First-principles data

When a reaction intermediate of AlH(CH3)2 + Zn(C2H5)2 → Al(C2H5)(CH3)2 + ZnH(C2H5) (ligand exchange, gas phase) (in the singlet state, with the new bonds and those yet to be cleaved) is calculated with r²SCAN-D4//ωB97X-D3(BJ) (remark: not checked against measurements), the relative enthalpy at 298 K (vs. separated reactants) is -97.1 kJ mol⁻¹.
When the reactant complex of the gas-phase oxidative addition WCp2 + SiH2Cl2 → WH(SiHCl2)Cp2 (triplet state) is calculated with ωB97M-V//ωB97X-D3(BJ) (remark: not checked against measurements; strong spin-orbit coupling is left out), the relative enthalpy at 298 K (vs. separated reactants) is -13.8 kJ mol⁻¹.
When the reactant complex of the gas-phase reaction CH3C(O)OH + SiH(NH2)3 → H2 + Si(NH2)3(OC(O)(CH3)) (singlet; second reactant: a molecular model of a hydride on nitride; surface modeled: silicon nitride) is calculated with PW6B95-D3(BJ)//ωB97X-D3(BJ) (remark: not checked against measurements), the relative enthalpy at 298 K (vs. separated reactants) is -40.5 kJ mol⁻¹.
We ran PBE0-D3(BJ)//ωB97X-D3(BJ) on the reactant complex of the gas-phase reaction Ru(cyclo[CHCHCHCHN])(EtCp) + Si(OH)(NH2)3 → Ru(cyclo[CHCHCHCHN])(OSi(NH2)3) + EtCpH (singlet; second reactant: a molecular model of a silanol on nitride; surface modeled: silicon nitride; EtCpH: 1-ethylcyclopentadiene) (remark: not checked against measurements) and found that its relative enthalpy at 298 K (vs. separated reactants) is -41.1 kJ mol⁻¹.
We ran PW6B95-D3(BJ)//ωB97X-D3(BJ) on the product complex of the gas-phase protolysis Sc(N(CH3)2)3 + HCl → Sc(N(CH3)2)2Cl + HN(CH3)2 (multiplicity = 1) (remark: not checked against measurements) and found that its relative enthalpy at 298 K (vs. separated reactants) is -258.2 kJ mol⁻¹.
When the pre-reaction complex of the gas-phase ligand exchange Al(CH3)2Cl + BH3 → AlH(CH3)2 + BH2Cl (multiplicity = 1) is calculated with PBE0-D3(BJ)//ωB97X-D3(BJ) (remark: not checked against measurements), the relative enthalpy at 298 K (vs. separated reactants) is -139.3 kJ mol⁻¹.
When the reactant complex of the gas-phase ligand exchange AlF3 + Si2H6 → AlHF2 + SiH3SiH2F (singlet) is calculated with PW6B95-D3(BJ)//ωB97X-D3(BJ) (remark: not checked against measurements), the relative enthalpy at 298 K (vs. separated reactants) is -44.4 kJ mol⁻¹.
When an intermediate of the gas-phase reaction Al(CH3CH(CH3)O)(CH3)2 + Si(OH)3(Si(OH)3) → Al(Si(OH)3)(CH3)2 + Si(OH)3(OCH(CH3)2) (singlet, whose only reacting bonds are the old Al-O and the new Si-O; second reactant: a molecular model of an oxygen vacancy, which is an Si-Si bond; surface modeled: silica) is calculated with r²SCAN-D4//ωB97X-D3(BJ) (remark: not checked against measurements), the relative enthalpy at 298 K (vs. separated reactants) is -72.9 kJ mol⁻¹.
When the post-reaction complex for the gas-phase ligand metathesis TiCl4 + AlI3 → TiCl3I + AlClI2 (multiplicity = 1) is calculated with r²SCAN-D4//ωB97X-D3(BJ) (remark: not checked against measurements), the relative enthalpy at 298 K (vs. separated reactants) is -49.4 kJ mol⁻¹.
When a reaction intermediate of MoO2I2 + BH3 → MoH(O)2I + BH2I (ligand exchange, gas phase) (in the singlet state, with the new bonds and those yet to be cleaved) is calculated with PBE0-D3(BJ)//ωB97X-D3(BJ) (remark: not checked against measurements), the relative enthalpy at 298 K (vs. separated reactants) is -67.0 kJ mol⁻¹.
When the reactant complex of the gas-phase protolysis Nb((CH3)3CN)(N(CH3)2)3 + HCOOH → Nb((CH3)3CN)(N(CH3)2)2(HCOO) + HN(CH3)2 (singlet) is calculated with PBE0-D3(BJ)//ωB97X-D3(BJ) (remark: not checked against measurements), the relative enthalpy at 298 K (vs. separated reactants) is -51.6 kJ mol⁻¹.
When the reactant complex (RC) of the protolysis Ir(CH2CHCH2)(CO)3(g) + HCOOH(g) → Ir(HCOO)(CO)3(g) + CH3CHCH2(g) (multiplicity = 1) is calculated with r²SCAN-D4//ωB97X-D3(BJ) (remark: not checked against measurements), the relative enthalpy at 298 K (vs. separated reactants) is -23.7 kJ mol⁻¹.
We ran PBE0-D3(BJ)//ωB97X-D3(BJ) on an intermediate of the gas-phase ligand exchange Rh(cod)Cp + Al(CH3)3 → Rh(CH3)(cod) + Al(CH3)2Cp (singlet, with both the old and the new bonds; cod: 1,5-cyclooctadiene) (remark: not checked against measurements) and found that its relative enthalpy at 298 K (vs. separated reactants) is 12.4 kJ mol⁻¹.
We ran r²SCAN-D4//ωB97X-D3(BJ) on the product complex of the gas-phase ligand exchange MoO2(acac)2 + Si2H6 → MoH(O)2(acac) + CH3C(O)CHC(CH3)OSiH2SiH3 (singlet; acac: acetylacetonate) (remark: not checked against measurements) and found that its relative enthalpy at 298 K (vs. separated reactants) is 49.3 kJ mol⁻¹.
When the product-complex minimum on the gas-phase potential energy surface for the protolysis IrF6 + HI → IrF5I + HF (spin multiplicity 4) is calculated with PW6B95-D3(BJ)//ωB97X-D3(BJ) (remark: not checked against measurements; strong spin-orbit coupling is left out), the relative enthalpy at 298 K (vs. separated reactants) is -114.0 kJ mol⁻¹.
When the post-reaction complex for the gas-phase ligand metathesis MoF5 + Al(CH3)2Cl → MoClF4 + Al(CH3)2F (S = 1/2) is calculated with PBE0-D3(BJ)//ωB97X-D3(BJ) (ωB97X-V for some structures) (remark: not checked against measurements), the relative enthalpy at 298 K (vs. separated reactants) is -162.0 kJ mol⁻¹.
We ran r²SCAN-D4//ωB97X-D3(BJ) on the product complex of the gas-phase oxygen transfer WO2Cl2 + CO → WOCl2 + CO2 (multiplicity = 1) (remark: not checked against measurements; strong spin-orbit coupling is left out) and found that its relative enthalpy at 298 K (vs. separated reactants) is 42.6 kJ mol⁻¹.
We ran ωB97M-V//ωB97X-D3(BJ) on the pre-reaction complex of the gas-phase ligand exchange SiH3N(CH3)2 + BH3 → SiH4 + BH2N(CH3)2 (multiplicity = 1) (remark: not checked against measurements) and found that its relative enthalpy at 298 K (vs. separated reactants) is -132.1 kJ mol⁻¹.
When the reactant complex of the gas-phase protolysis HfCl4 + HCOOH → Hf(HCOO)Cl3 + HCl (singlet) is calculated with r²SCAN-D4//ωB97X-D3(BJ) (remark: not checked against measurements), the relative enthalpy at 298 K (vs. separated reactants) is -76.8 kJ mol⁻¹.
We ran PBE0-D3(BJ)//ωB97X-D3(BJ) on the product complex of the gas-phase silylation Co(acac)2 + SiH4 → Co(SiH3)(acac) + Hacac (quartet; Hacac: acetylacetone (enol), acac: acetylacetonate) (remark: not checked against measurements) and found that its relative enthalpy at 298 K (vs. separated reactants) is 79.5 kJ mol⁻¹.
We ran r²SCAN-D4//ωB97X-D3(BJ) on the reactant complex of the gas-phase protolysis BCl3 + HCOOH → BCl2OCHO + HCl (singlet) (remark: not checked against measurements) and found that its relative enthalpy at 298 K (vs. separated reactants) is -41.9 kJ mol⁻¹.
When the reactant complex of the gas-phase oxidative addition CoCp(CO) + CH3OH → CoH(CH3O)Cp(CO) (triplet) is calculated with PBE0-D3(BJ)//ωB97X-D3(BJ) (remark: not checked against measurements), the relative enthalpy at 298 K (vs. separated reactants) is -34.4 kJ mol⁻¹.
We ran PBE0-D3(BJ)//ωB97X-D3(BJ) on the product complex of the gas-phase protolysis Ti(N(CH3)2)4 + HCl → Ti(N(CH3)2)3Cl + HN(CH3)2 (multiplicity = 1) (remark: not checked against measurements) and found that its relative enthalpy at 298 K (vs. separated reactants) is -136.0 kJ mol⁻¹.
We ran PBE0-D3(BJ)//ωB97X-D3(BJ) on the reactant complex of the gas-phase ligand exchange SiH3N(CH3)2 + Al(C2H5)3 → SiH2(CH2CH3)(N(CH3)2) + AlH(C2H5)2 (multiplicity = 1) (remark: not checked against measurements) and found that its relative enthalpy at 298 K (vs. separated reactants) is -88.9 kJ mol⁻¹.
We ran r²SCAN-D4//ωB97X-D3(BJ) on the reactant complex of the gas-phase ligand exchange Cu(acac)2 + AlCl3 → Cu(acac)Cl + Al(acac)Cl2 (doublet; acac: acetylacetonate) (remark: not checked against measurements) and found that its relative enthalpy at 298 K (vs. separated reactants) is -160.6 kJ mol⁻¹.
When the post-reaction complex for the gas-phase ligand metathesis InF3 + Zn(C2H5)2 → In(C2H5)F2 + Zn(C2H5)F (multiplicity = 1) is calculated with PW6B95-D3(BJ)//ωB97X-D3(BJ) (remark: not checked against measurements), the relative enthalpy at 298 K (vs. separated reactants) is -249.2 kJ mol⁻¹.
When the product complex of the gas-phase ligand exchange SiHCl3 + Al(C2H5)3 → SiCl3CH2CH3 + AlH(C2H5)2 (singlet) is calculated with PW6B95-D3(BJ)//ωB97X-D3(BJ) (remark: not checked against measurements), the relative enthalpy at 298 K (vs. separated reactants) is -61.2 kJ mol⁻¹.
We ran PW6B95-D3(BJ)//ωB97X-D3(BJ) on the reactant complex of the gas-phase protolysis MoCl5 + N2H4 → Mo(NH2NH)Cl4 + HCl (doublet) (remark: not checked against measurements) and found that its relative enthalpy at 298 K (vs. separated reactants) is -116.6 kJ mol⁻¹.
When the complex formed between MoOF4 and SiH(NH2)3 prior to their gas-phase reaction to MoH(OSi(NH2)3)F4 (singlet; second reactant: a molecular model of a hydride on nitride; surface modeled: silicon nitride) is calculated with r²SCAN-D4//ωB97X-D3(BJ) (remark: not checked against measurements), the relative enthalpy at 298 K (vs. separated reactants) is -59.8 kJ mol⁻¹.
When the product adduct of the vapor-phase abstraction step MoI4 + H → MoI3 + HI (spin multiplicity 4) is calculated with r²SCAN-D4//ωB97X-D3(BJ) (remark: not checked against measurements), the relative enthalpy at 298 K (vs. separated reactants) is -76.6 kJ mol⁻¹.
When the reactant complex (RC) of the protolysis TiF4(g) + N2H4(g) → Ti(NH2NH)F3(g) + HF(g) (multiplicity = 1) is calculated with r²SCAN-D4//ωB97X-D3(BJ) (remark: not checked against measurements), the relative enthalpy at 298 K (vs. separated reactants) is -82.4 kJ mol⁻¹.
When the post-reaction complex for the gas-phase ligand metathesis Al(CH3)2Cl + BH3 → AlH(CH3)Cl + BH2CH3 (multiplicity = 1) is calculated with ωB97M-V//ωB97X-D3(BJ) (remark: not checked against measurements), the relative enthalpy at 298 K (vs. separated reactants) is -137.8 kJ mol⁻¹.